Computed values

Calculations on Si0.4375Ge0.5625/Si0.96875Sn0.03125 on Si(001) with HSE06 + spin-orbit coupling yield a conduction band step from Si0.4375Ge0.5625 to Si0.96875Sn0.03125 of -0.209 eV, a valence band step from Si0.96875Sn0.03125 to Si0.4375Ge0.5625 of 0.446 eV, a calculated bandgap of Si0.4375Ge0.5625 of 0.733 eV and a calculated bandgap of Si0.96875Sn0.03125 of 0.971 eV.
Calculations on Pnma SrCaSi(100) on I-42d SiO2(101) with r²SCAN+rVV10 yield an ideal work of separation of 1.28 J m-2, a closest atomic contact across the interface of 2.23 Å and an interface dipole of -2.13 eV.